Formula; Symmetry; Method; Result; lab value
PmScSiO5; C2/c, #15; DFT-r2SCAN; ΔE_f -3.54 eV per atom; -
Nb2CoB2; P4/mbm; DFT-r2SCAN; "modulus of elasticity in shear 174 GPa; E 425 GPa"; -
rutile-type CoF2; -; DFT-HSE06; ΔE_f -2.52 eV per atom; formation enthalpy -692 kJ/mol (single crystal, 298 K)
MgSnO; P4/nmm, #129; r²SCAN+rVV10; net magnetic moment μ 0.00 Bohr magnetons per atom; -
Be4AlO4N; R-3m, #166; DFT-r2SCAN; B_0 229 GPa; -
Ga2Ge; Cmcm, #63; DFT-r2SCAN; net magnetic moment μ 0.00 Bohr magnetons per atom; -
MnMoO4; Pnma, #62; DFT-r2SCAN; net magnetic moment μ 0.00 Bohr magnetons per atom; -
Hf3V2O8; P2/c, #13; DFT-r2SCAN; "ρ 8.36 g/cm3; E_compound − E_competing phases 69 meV per atom; atomisation energy per atom 7.19 eV per atom"; -
Cu2Zn3O4; Pca21, #29; DFT-r2SCAN; "ρ 6.00 g/cm3; E_compound − E_competing phases 55 meV per atom; atomisation energy per atom 3.83 eV per atom; DOS at E_F 0.02 per eV per atom"; -
Zn3MnVN4; P21; DFT-r2SCAN; mean atomic volume 12.1 Å^3/atom; -
V2OS3; Pm, #6; PET-OMat, harmonic, on a structure that the potential relaxed and DFT didn't; "wavenumber of the lowest-lying q = 0 optical phonon computed with an ML potential (negative for an unstable mode) 7 cm⁻¹; highest zone-centre mode wavenumber from an ML force field neglecting LO/TO splitting 766 cm⁻¹; MLIP-predicted frequency of the softest cell-doubling mode (negative for an unstable mode) 3 cm⁻¹; largest imaginary phonon frequency from a machine-learning potential (given as negative, 0 if none) 0 cm⁻¹; MLIP maximum phonon frequency 808 cm⁻¹; mean phonon frequency ⟨ω⟩ (MLIP) 282 cm⁻¹"; -
chalcopyrite ZnGeSb2; -; HSEsol; "calculated minimum direct band gap 0.62 eV; calculated band-gap energy (incl. SOC) 0.40 eV; ρ 5.72 g/cm3; E_compound − E_competing phases 18 meV per atom"; -